{"formula": "KSrCoF6", "sg": "C2/m", "case": "element: Co", "xc": "r²SCAN+U+V (U and V by linear response)", "E_g (r2SCAN+U+V) [eV]": 5.85}
{"formula": "F6Na2NiPd", "sg": "R3", "case": "element: Pd", "xc": "r²SCAN+U+V (U and V by linear response)", "E_g (r2SCAN+U+V) [eV]": 4.65}
{"formula": "Fe2Li3O8V3", "sg": "P-1", "xc": "r²SCAN+U+V (U and V by linear response)", "E_g (r2SCAN+U+V) [eV]": 3.62}